First-principles data

At the HSE06+SOC level, hole carriers in pyrite-type SiN2 shows a maximum S²σ/τ at 300 K of 36 ×10¹⁰ W/(m K² s), a maximum S²σ/τ at 600 K of 79 ×10¹⁰ W/(m K² s) and a maximum S²σ/τ at 900 K of 120 ×10¹⁰ W/(m K² s). At the r2SCAN+SOC level, CB electrons in monoclinic HfCaGeO5 in C2/c, No. 15 shows a maximum S²σ/τ at 300 K of 2.8 ×10¹⁰ W/(m K² s), a maximum S²σ/τ at 600 K of 7.5 ×10¹⁰ W/(m K² s) and a maximum S²σ/τ at 900 K of 13 ×10¹⁰ W/(m K² s). According to HSE06+SOC, hole carriers in monoclinic HgCu2SiTe2Se2 in C2, No. 5 has a maximum S²σ/τ at 300 K of 7.7 ×10¹⁰ W/(m K² s), a maximum S²σ/τ at 600 K of 28 ×10¹⁰ W/(m K² s) and a maximum S²σ/τ at 900 K of 50 ×10¹⁰ W/(m K² s). At the r2SCAN+SOC level, CB electrons in orthorhombic Mg2AgF5 in Cmcm, No. 63 shows a maximum S²σ/τ at 300 K of 3.2 ×10¹⁰ W/(m K² s), a maximum S²σ/τ at 600 K of 9.1 ×10¹⁰ W/(m K² s) and a maximum S²σ/τ at 900 K of 17 ×10¹⁰ W/(m K² s). According to HSE06+SOC, CB electrons in cubic Sn3As4 in P-43m, No. 215 has a maximum S²σ/τ at 300 K of 9.1 ×10¹⁰ W/(m K² s), a maximum S²σ/τ at 600 K of 32 ×10¹⁰ W/(m K² s) and a maximum S²σ/τ at 900 K of 65 ×10¹⁰ W/(m K² s). At the r2SCAN+SOC level, holes in Rb2NaRhF6 in Fm-3m (remark: The holes are so heavy that they may hop rather than move in bands, which the calculation assumes) shows a maximum S²σ/τ at 300 K of 3.5 ×10¹⁰ W/(m K² s), a maximum S²σ/τ at 600 K of 2.5 ×10¹⁰ W/(m K² s) and a maximum S²σ/τ at 900 K of 2.3 ×10¹⁰ W/(m K² s). According to r2SCAN+SOC, CB electrons in monoclinic TaInO3 in C2/m, No. 12 has a maximum S²σ/τ at 300 K of 6.3 ×10¹⁰ W/(m K² s), a maximum S²σ/τ at 600 K of 17 ×10¹⁰ W/(m K² s) and a maximum S²σ/τ at 900 K of 25 ×10¹⁰ W/(m K² s). According to r2SCAN+SOC, CB electrons in monoclinic CaGe4O9 in C2, No. 5 has a maximum S²σ/τ at 300 K of 2.5 ×10¹⁰ W/(m K² s), a maximum S²σ/τ at 600 K of 6.9 ×10¹⁰ W/(m K² s) and a maximum S²σ/τ at 900 K of 12 ×10¹⁰ W/(m K² s). According to r2SCAN+SOC, hole carriers in cubic TaAg3Te4 in P-43m, No. 215 has a maximum S²σ/τ at 300 K of 7.4 ×10¹⁰ W/(m K² s), a maximum S²σ/τ at 600 K of 23 ×10¹⁰ W/(m K² s) and a maximum S²σ/τ at 900 K of 36 ×10¹⁰ W/(m K² s). According to HSE06+SOC, hole carriers in trigonal Mg2SrP2 in P-3m1, No. 164 has a maximum S²σ/τ at 300 K of 13 ×10¹⁰ W/(m K² s), a maximum S²σ/τ at 600 K of 37 ×10¹⁰ W/(m K² s) and a maximum S²σ/τ at 900 K of 64 ×10¹⁰ W/(m K² s). At the HSE06+SOC level, hole carriers in trigonal arsenic(III) selenide in P-3m1, No. 164 shows a maximum S²σ/τ at 300 K of 27 ×10¹⁰ W/(m K² s), a maximum S²σ/τ at 600 K of 65 ×10¹⁰ W/(m K² s) and a maximum S²σ/τ at 900 K of 99 ×10¹⁰ W/(m K² s). According to r2SCAN+SOC, hole carriers in monoclinic AlLi5S4 in P21/m, No. 11 has a maximum S²σ/τ at 300 K of 7.3 ×10¹⁰ W/(m K² s), a maximum S²σ/τ at 600 K of 18 ×10¹⁰ W/(m K² s) and a maximum S²σ/τ at 900 K of 29 ×10¹⁰ W/(m K² s). According to HSE06+SOC, hole carriers in trigonal BaGeTeO6 in P-31c, No. 163 has a maximum S²σ/τ at 300 K of 18 ×10¹⁰ W/(m K² s), a maximum S²σ/τ at 600 K of 19 ×10¹⁰ W/(m K² s) and a maximum S²σ/τ at 900 K of 18 ×10¹⁰ W/(m K² s). According to r2SCAN+SOC, hole carriers in monoclinic ZnMg2N2 in C2/m, No. 12 (remark: The undoped crystal's own electrons and holes change the coefficient by 10 μV/K or more up to 10¹⁹ per cm³ at 900 K, and the second set's often at heavier doping and lower temperature too. Those values hang on the gap, and on giving electrons and holes the same relaxation time. r2SCAN usually makes a gap too narrow. HSE06 gives these bands a gap of 1.71 eV) has a maximum S²σ/τ at 300 K of 38 ×10¹⁰ W/(m K² s), a maximum S²σ/τ at 600 K of 45 ×10¹⁰ W/(m K² s) and a maximum S²σ/τ at 900 K of 42 ×10¹⁰ W/(m K² s). According to HSE06+SOC, holes in Zn2TeS in P-4m2 has a peak thermoelectric power factor per relaxation time at 300 K for a thermopower magnitude of 100 μV/K or more of 2.7 ×10¹⁰ W/(m K² s). According to HSE06+SOC, electrons in Ti4SnO10 in P-1 has a peak thermoelectric power factor per relaxation time at 300 K for a thermopower magnitude of 100 μV/K or more of 7.8 ×10¹⁰ W/(m K² s).